I-42d CdSnP2(110) on F-43m CdTe(110)
functional: r²SCAN+rVV10
work of separation (WoS): 0.506 J/m²
shortest distance across the interface: 2.46 Å
interfacial dipole: 0.581 eV

P6$_3$/mmc InGaO$_3$(0001) on top of P6$_3$mc GaN(0001)A
functional: r²SCAN+rVV10
work of separation (WoS): 2.84 J/m²
shortest distance across the interface: 1.83 Å
interfacial dipole: 2.20 eV

Pnma BaCu2S2(100) on Fd-3m La2Zr2O7(110)
functional: r²SCAN+rVV10
work of separation (WoS): 1.22 J/m²
shortest distance across the interface: 2.02 Å
interfacial dipole: 0.144 eV

P4/mbm Nb$_3$B$_2$(110) on top of Cmc2$_1$ Bi$_2$SiO$_5$(110)
functional: r²SCAN+rVV10
remark: this method failed a lab check: work of separation
work of separation (WoS): 3.01 J/m²

Ama2 Sr$_2$SnS$_4$(010) on top of Fm$\bar{3}$m PbS(110), coincidence cell 2
functional: r²SCAN+rVV10
work of separation (WoS): 0.680 J/m²
shortest distance across the interface: 2.80 Å
interfacial dipole: -0.112 eV

P-4m2 Ga2AsP(100) [zincblende (110)] on F-43m InSb(110)
functional: r²SCAN+rVV10
work of separation (WoS): 0.711 J/m²
shortest distance across the interface: 2.57 Å
interfacial dipole: 0.354 eV

Ca(111) on TaN-ended Ta2N(−12−11) (ε-Fe2N structure)
functional: r²SCAN+rVV10
interfacial cleavage energy: 2.08 J/m²
adhesion energy W$_{ad}$ (capped at twice the metal's surface energy): 1.12 J/m²
Young contact angle θ$_Y$: 0 degrees
metal–substrate distance: 2.58 Å

I$\bar{4}$3m Ca$_4$Al$_6$O$_{13}$(100) on top of P4$_2$/mnm TiO$_2$(100)
functional: r²SCAN+rVV10
work of separation (WoS): 1.01 J/m²
shortest distance across the interface: 1.73 Å
interfacial dipole: -1.09 eV